DFT results

We ran HSE06-D3(BJ)//r2SCAN+rVV10 on the reaction O-H* + Hf(MeCp)2Me2 → O-Hf(MeCp)2Me* + CH4 (Hf(MeCp)2Me2 = dimethylbis(methylcyclopentadienyl)hafnium) at a full inhibitor layer of acetylacetone (enol) (bound by Hacac + OH* → C5H7O2* + H2O; 3.3 per nm²), less one molecule per cell, on amorphous HfO2 with 6.7 OH/nm² (1.19 nm² periodic slab model) (remark: not checked against measurements; a surface atom is drawn up, over an unknown barrier; one patch of a glass that a learned potential made) and found that its adsorbed-product state energy with respect to the isolated reactants is -1.08 eV and its reaction energy between isolated reactants and isolated products is -0.97 eV.
We ran transition-state theory on r2SCAN+rVV10 on the reaction HfCp2Me2 → Hf(C5H5)Me2* + C5H5* (HfCp2Me2 = bis(cyclopentadienyl)dimethylhafnium) at a full inhibitor layer of 3-hexyne (bound by hexyne → C6H9* + ½ H2; 3.2 per nm²) on clean Ru(0001) (cell footprint 1.57 nm², gas pressure set to 10 Pa) (remark: not checked against measurements; from a constrained structure, not a true saddle; the final products' energy is unknown; with estimated vibrations) and found that its log10 of the net rate per site in s⁻¹ at 150 °C, for this reaction in the absence of competing ones is -42.4, its log10 of the net rate per site in s⁻¹ at 250 °C, for this reaction in the absence of competing ones is -35.0 and its log10 of the net rate per site in s⁻¹ at 350 °C, for this reaction in the absence of competing ones is -29.9.
When the reaction [C6H6N]* + InMe3 → Me* + [C6H6N]InMe2* (InMe3 = trimethylindium) at a full inhibitor layer of aniline (bound by aniline → C6H6N* + ½ H2; 4.5 per nm²), less one molecule per cell, on bare TiN(100) (1.78 nm² cell) is calculated with r2SCAN+rVV10, the TS bond length of the reacting In–N pair is 2.30 Å, the TS bond length of the reacting C–Ti pair is 2.20 Å and the TS bond length of the reacting In–C pair is 2.91 Å.
When the reaction Ru(EtCp)2 → C14H17Ru* + H* (by C-H scission; Ru(EtCp)2 = bis(ethylcyclopentadienyl)ruthenium) at a full inhibitor layer of (dimethylamino)trimethylsilane (bound by SiMe3(NMe2) → SiC5H14N* + ½ H2; 2.0 per nm²), less one molecule per cell, on bare Cu(100) (1.01 nm² cell, gas at 10 Pa) is calculated with transition-state theory on r2SCAN+rVV10 (remark: not checked against measurements; assumes that the H is carried off; crowded by its periodic images; with estimated vibrations), the log10 of the net rate per site in s⁻¹ at 150 °C, for this reaction in the absence of competing ones is 0.8, the log10 of the net rate per site in s⁻¹ at 250 °C, for this reaction in the absence of competing ones is 0.5 and the log10 of the net rate per site in s⁻¹ at 350 °C, for this reaction in the absence of competing ones is 0.3.
We ran transition-state theory on optB88-vdW//r2SCAN+rVV10 on MoO2Cl2 adsorbed on a full inhibitor layer of (dimethylamino)dimethyl(octyl)silane (bound by SiMe2(nOct)(NMe2) + H* → SiC10H23* + C2H7N; 2.8 per nm²), less one molecule per cell, on amorphous SiO2 with 4.1 OH/nm² (cell footprint 1.45 nm², gas pressure set to 10 Pa) (remark: not checked against measurements; one patch of a glass that a learned potential made; the reference layer relaxed to a lower form; the slab has a lower form; with estimated vibrations) and found that its common logarithm of the fraction of sites occupied by the intact molecule at equilibrium at 400 °C, disregarding reactions is -8.7.
We ran transition-state theory on optB88-vdW//r2SCAN+rVV10 on the reaction [C8H20NSi]* + HfCl4 → Cl* + [C8H20NSi]HfCl3* at a full inhibitor layer of (tert-butyl)(dimethylamino)dimethylsilane (bound by SiMe2(tBu)(NMe2) → SiC8H20N* + ½ H2; 2.0 per nm²) on clean W(110) (cell footprint 1.48 nm², gas pressure set to 10 Pa) (remark: not checked against measurements; an unconfirmed saddle; with estimated vibrations) and found that its log10[k(250 °C)/s⁻¹] for the adsorbed precursor state reacting is -1.2.
We ran optB88-vdW//r2SCAN+rVV10 on the reaction N-H* + Hf(NMe2)4 → N-Hf(NMe2)3* + HNMe2 (Hf(NMe2)4 = tetrakis(dimethylamido)hafnium) at a full inhibitor layer of benzoic acid (bound by PhCOOH + NH2* → C7H5O2* + NH3; 4.3 per nm²) on amorphous Si3N4 with 4.3 NH2 and 4.3 NH per nm² (1.16 nm² cell) (remark: not checked against measurements; from a constrained structure, not a true saddle; its edge-sharing tetrahedra may be unusually reactive; one patch of a glass that a learned potential made; the slab has a lower form) and found that its ETS − E(separated reactants) is 7.39 eV, its activation energy Ea referenced to the adsorbed state is 8.40 eV and its shift of the transition-state energy by the inhibitor, inhibited less uninhibited surface, each at its best site is 8.33 eV.